{"formula": "tetragonal AuGaSe2(101) slab", "sg": "#84", "case": "13.2-Å-thick slab", "xc": "HSE06", "computed smallest direct gap [eV]": 3.036}
{"formula": "tetragonal CsNa2S4Ta(100) slab", "sg": "#121", "case": "7.2-Å-thick slab", "xc": "PBEsol", "computed smallest direct gap [eV]": 2.646}